Calculated properties

We ran DFT-PBEsol on tetragonal Ba₂TaGeO₆ (P4/mmm) (same cell size and shape as Ba₂TaSnO₆) and found that its bulk modulus is 104 GPa.

We ran SOGGA11-X on trigonal Si₅Ge₆C (P3m1) (+1.5% [0001] uniaxial strain) (remark: doubtful) and found that its computed smallest direct gap is 1.053 eV.

When Zr2Au4Zn3 (C2/m) is calculated with DFT-HSE06, the volume is 18 Å³/atom.

When tetragonal Cu₃NS₄ (I-42m) is calculated with DFT-HSE06 (remark: doubtful), the computed smallest direct gap is 1.173 eV.